Compound & Symmetry & Functional & Result \\
\hline
BaNiIrP2 & I-4m2 & r²SCAN & field gradient Vzz (Ba) -8.75 ×10²¹ V/m²; field gradient's asymmetry (Ba) 0.00; quadrupole coupling size (Ba) 50.0 MHz; highest NQR line (Ba) 25.0 MHz; field gradient Vzz (Ni) 3.26 ×10²¹ V/m²; field gradient's asymmetry (Ni) 0.00 \\
Na$_4$TiS$_4$ & P$\bar{4}$2$_1$c, No. 114 & r²SCAN & field gradient Vzz (Na) -0.79 ×10²¹ V/m²; field gradient's asymmetry (Na) 0.40; quadrupole coupling size (Na) 1.98 MHz; highest NQR line (Na) 1.02 MHz; field gradient Vzz (Ti) 1.71 ×10²¹ V/m²; field gradient's asymmetry (Ti) 0.00 \\
Ba$_2$Pd$_6$GaGe & C2/m, No. 12 & r²SCAN & field gradient Vzz (Ba) 2.92 ×10²¹ V/m²; field gradient's asymmetry (Ba) 0.78; quadrupole coupling size (Ba) 16.7 MHz; highest NQR line (Ba) 9.14 MHz; field gradient Vzz (Ga) -13.4 ×10²¹ V/m²; field gradient's asymmetry (Ga) 0.15 \\
CsNa$_2$TlF$_6$ & R3, No. 146 & r²SCAN & field gradient Vzz (Cs) 10.9 ×10²¹ V/m²; field gradient's asymmetry (Cs) 0.00; quadrupole coupling size (Cs) 0.904 MHz; highest NQR line (Cs) 0.194 MHz; field gradient Vzz (Tl) 0.39 ×10²¹ V/m²; field gradient's asymmetry (Tl) 0.00 \\
BaAg$_6$P$_2$ & P4/mmm, No. 123 & r²SCAN & field gradient Vzz (Ba) 0.68 ×10²¹ V/m²; field gradient's asymmetry (Ba) 0.00; quadrupole coupling size (Ba) 3.89 MHz; highest NQR line (Ba) 1.94 MHz; field gradient Vzz (P) 7.27 ×10²¹ V/m²; field gradient's asymmetry (P) 0.00 \\
Pt2HfIn & P63/mmc & r²SCAN & field gradient Vzz (Hf) -19.8 ×10²¹ V/m²; field gradient's asymmetry (Hf) 0.00; quadrupole coupling size (Hf) 1612 MHz; highest NQR line (Hf) 345 MHz; field gradient Vzz (In) 22.1 ×10²¹ V/m²; field gradient's asymmetry (In) 0.00 \\
AcAlF$_6$ & R$\bar{3}$m, No. 166 & r²SCAN & field gradient Vzz (Al) -0.39 ×10²¹ V/m²; field gradient's asymmetry (Al) 0.00; quadrupole coupling size (Al) 1.39 MHz; highest NQR line (Al) 0.418 MHz; field gradient Vzz (Ac) 9.84 ×10²¹ V/m²; field gradient's asymmetry (Ac) 0.00 \\
C$_{12}$H$_{34}$Cl$_2$N$_2$O$_2$ & P$\bar{1}$, No. 2 & r²SCAN+rVV10 & field gradient Vzz (O) -13.6 ×10²¹ V/m²; field gradient's asymmetry (O) 0.83; quadrupole coupling size (O) 8.45 MHz; highest NQR line (O) 2.30 MHz; field gradient Vzz (N) -0.35 ×10²¹ V/m²; field gradient's asymmetry (N) 0.20 \\